Computed values

w-AlN, Au<sub>Al</sub>, charge 0, spin 1, about C1 symmetry, nucleus: Al with 4 N at 1.86 to 1.89 Å, 3.25 Å from the atom with the most spin
functional: HSE06 hybrid DFT
²⁷Al quadrupolar coupling constant: -2.70 MHz
asymmetry parameter of the electric-field-gradient (EFG) tensor: 0.23
spin-up minus spin-down electron count in the atom's Voronoi cell: 0.001 electrons
PAW-sphere s spin population of the atom: -0.002 electrons
atomic p spin population ρ<sub>p</sub> (PAW sphere): -0.002 electrons
d-orbital spin population in the atom's PAW sphere: 0.003 electrons

TiO2 (I41/amd), anatase structure, in tension along [100], other stresses relaxed
functional: r2SCAN meta-GGA
remark: past the first instability in r2SCAN
lateral strain ε<sub>lat</sub> normal to the plane containing the load axis and [010] at 20% longitudinal tensile strain: -3.2 %
lateral strain ε<sub>lat</sub> normal to the plane containing the load axis and [010] at 22.5% longitudinal tensile strain: -3.2 %
lateral strain ε<sub>lat</sub> normal to the plane containing the load axis and [010] at 25% longitudinal tensile strain: -3.1 %
lateral strain ε<sub>lat</sub> normal to the plane containing the load axis and [010] at 27.5% longitudinal tensile strain: -3.0 %

alpha-quartz SiO<sub>2</sub> (#154), Ga<sub>Si</sub>-K<sub>i</sub> associate, charge +1, spin 1/2, about C1 symmetry, nucleus: Si with 4 O at 1.59 to 1.69 Å, 1.69 Å from the atom with the most spin
functional: DD-PBE0 on HSE06 geometries
remark: HSE06, which gave the structure, may spread the hole too far
spin-up minus spin-down electron count in the atom's Voronoi cell: -0.007 electrons

interstitial F in amorphous Ga2O3
functional: r2SCAN meta-GGA
remark: a learned potential made the glass; not checked against measurements; a lower hop is often missed; one hop doesn't show how mobile it is
standard deviation over sites of the lowest single-hop barrier for F migration, charge -1: 0.45 eV